At the PBEsol ΔSCF on r2SCAN+rVV10 geometries level, a C atom (bonded to 3 H and O) of intact adsorbed MeOH on GaN(10-10) (clean surface) (adsorption density 1.01 nm⁻²) (remark: its lab check passed, but had no case like this; at best metastable, as a reacted form is lower) shows a C 1s core ionization energy (relative to the vacuum level of the surface with no adsorbate, calibrated using one experimental peak) of 292.00 eV.

According to HSE06 ΔSCF on r2SCAN+rVV10 geometries, a C atom (in C2H8NSi; bonded to 3 H and N; one of 2 alike) of reacted SiH3(NMe2) (split into C2H8NSi (on N and Si) and H (on Si)) on bare β-Si3N4(0001) (coverage 0.67 per nm²) (remark: its lab check passed, but had no case like this; the surface is metastable, as it has a lower form; other products may be lower) has a C 1s core ionization energy (relative to the vacuum level of the surface with no adsorbate, calibrated using one experimental peak) of 291.84 eV.

At the PBEsol ΔSCF on r2SCAN+rVV10 geometries level, a C atom (bonded to H and 2 C, and to Hf of the surface) of intact adsorbed hexafluoroacetylacetone (enol) on hydroxylated monoclinic HfO₂(-111) slab carrying 2.3 terminal OH groups, 2.3 bridging OH groups and 2.3 H₂O molecules per square nanometer of surface (adsorption density 0.76 nm⁻²) (remark: its lab check passed, but had no case like this; at best metastable, as a reacted form is lower; a bond of the surface opens) shows a C 1s core ionization energy (relative to the vacuum level of the surface with no adsorbate, calibrated using one experimental peak) of 289.13 eV.

At the PBEsol ΔSCF on r2SCAN+rVV10 geometries level, a C atom (bonded to H, N and C; one of 2 alike) of intact adsorbed pyridine on clean bixbyite In₂O₃(111) surface (adsorption density 0.56 nm⁻²) (remark: less sure, as electrons probably drifted into a level that the hole pulls down) shows a C 1s core ionization energy (relative to the vacuum level of the surface with no adsorbate, calibrated using one experimental peak) of 291.37 eV.

According to r2SCAN ΔSCF on r2SCAN+rVV10 geometries, a C atom (bonded to 3 H and N; C-N 1.48 Å) of intact adsorbed Hf(NEtMe)4 on α-cristobalite SiO₂(101) surface with 4.9 F atoms per nm² (adsorption density 0.61 nm⁻²) (remark: its lab check passed, but had no case like this) has a C 1s core ionization energy (relative to the vacuum level of the surface with no adsorbate, calibrated using one experimental peak) of 291.60 eV.

According to RPBE ΔSCF on r2SCAN+rVV10 geometries, a C atom (bonded to 3 H and O; C-O 1.40 Å) of intact adsorbed Al(OMe)3 on clean Cu(111) (adsorption density 1.14 nm⁻²) (remark: its lab check passed, but had no case like this) has a C 1s binding energy (referenced to the Fermi level, calibrated to one measured line) of 285.76 eV.

According to RPBE ΔSCF on r2SCAN+rVV10 geometries, a C atom (bonded to 2 H, N and C; one of 2 alike) of intact adsorbed HNEt2 on clean Mo(110) (adsorption density 0.89 nm⁻²) (remark: its lab check passed, but had no case like this) has a C 1s binding energy (referenced to the Fermi level, calibrated to one measured line) of 286.01 eV.

According to r2SCAN ΔSCF on r2SCAN+rVV10 geometries, a C atom (bonded to 2 H, C and S) of intact adsorbed BuSH on distorted, bare (100) slab of cubic TaN (adsorption density 0.65 nm⁻²) (remark: its lab check passed, but had no case like this; the thin slab distorts; the surface is metastable, as it has a lower form; the slab is probably too thin, so it may be 0.4 eV off) has a C 1s binding energy (referenced to the Fermi level, calibrated to one measured line) of 286.26 eV.

At the RPBE ΔSCF on r2SCAN+rVV10 geometries level, a C atom (bonded to H, 2 C and Ru; one of 4 alike) of intact adsorbed Ru(EtCp)2 on bare Rh(111) (coverage 1.01 per nm²) (remark: its lab check passed, but had no case like this; partly dissociated, with a bond stretched by over 18%) shows a C 1s binding energy (referenced to the Fermi level, calibrated to one measured line) of 284.63 eV.

According to r2SCAN ΔSCF on r2SCAN+rVV10 geometries, a C atom (bonded to 3 H and Pt; one of 2 alike) of intact adsorbed Pt(MeCp)Me3 on clean W(110) (adsorption density 0.88 nm⁻²) (remark: its lab check passed, but had no case like this; partly dissociated, with a bond stretched by over 18%; at best metastable, as a reacted form is lower) has a C 1s binding energy (referenced to the Fermi level, calibrated to one measured line) of 283.04 eV.

According to r2SCAN ΔSCF on r2SCAN+rVV10 geometries, a C atom (in C2H5; bonded to 3 H and C; one of 2 alike) of reacted AlEt3 (split into C2H5Al (on Pd) and 2 × C2H5 (on Pd)) on bare Pd(111) (coverage 0.95 per nm²) (remark: its lab check passed, but had no case like this; other products may be lower) has a C 1s binding energy (referenced to the Fermi level, calibrated to one measured line) of 283.94 eV.

At the r2SCAN ΔSCF on r2SCAN+rVV10 geometries level, a C atom (in C8H20N2Si; bonded to 3 H and C; C-C 1.52 Å) of reacted SiH2(NHtBu)2 (split into C8H20N2Si (on O and Ru) and 2 × H (on Ru)) on O(2×2)/Ru(0001) surface with hcp-site O at 1/4 ML coverage (adsorption density 0.57 nm⁻²) (remark: its lab check passed, but had no case like this; other products may be lower) shows a C 1s binding energy (referenced to the Fermi level, calibrated to one measured line) of 284.32 eV.

At the HSE06 ΔSCF on r2SCAN+rVV10 geometries level, a C atom (bonded to 3 H and C; one of 12 alike) of intact adsorbed Hf(OtBu)4 on a-Al₂O₃ with OH coverage of 7.2 nm⁻² (adsorption density 0.45 nm⁻²) (remark: its lab check passed, but had no case like this; one small patch, and a learned potential made the glass; the surface is metastable, as it has a lower form; partly dissociated, with a bond stretched by over 18%; a bond of the surface opens) shows a C 1s core ionization energy (relative to the vacuum level of the surface with no adsorbate, calibrated using one experimental peak) of 289.54 eV.

According to HSE06 ΔSCF on r2SCAN+rVV10 geometries, a C atom (in C5H15N2Sn; bonded to 3 H and Sn) of the adsorbed product of the step O-H* + SnMe(NMe2)3 → O-SnMe(NMe2)2* + HNMe2 on hydroxylated wurtzite ZnO(0001), with 5.6 bridging OH per nm² (coverage 0.92 per nm²) (remark: its lab check passed, but had no case like this; the slab has an unscreened polarization field; the slab's own field lowers the top's lines by roughly 0.2 eV against the substrate's; the product may have lower forms) has a C 1s core ionization energy (relative to the vacuum level of the surface with no adsorbate, calibrated using one experimental peak) of 286.97 eV.

According to r2SCAN ΔSCF on r2SCAN+rVV10 geometries, a C atom (bonded to H and 2 C, and to Ir of the surface; C-C 1.48 to 1.51 Å, C-surface Ir 2.10 Å; one of 2 alike) of intact adsorbed (1,3-cyclohexadiene)(methylcyclopentadienyl)iridium on clean Ir(111) (adsorption density 0.98 nm⁻²) (remark: its lab check passed, but had no case like this; partly dissociated, with a bond stretched by over 18%) has a C 1s binding energy (referenced to the Fermi level, calibrated to one measured line) of 283.57 eV.

According to PBEsol ΔSCF on r2SCAN+rVV10 geometries, a C atom (in C3H9Si; bonded to 3 H and Si; C-Si 1.86 Å; one of 2 alike) of reacted SiMe3Cl (split into C3H9Si (on O) and Cl (on Zr)) on fluorinated m-ZrO₂(001) with 7.5 bridging F/nm² (adsorption density 0.93 nm⁻²) (remark: its lab check passed, but had no case like this; other products may be lower) has a C 1s core ionization energy (relative to the vacuum level of the surface with no adsorbate, calibrated using one experimental peak) of 289.21 eV.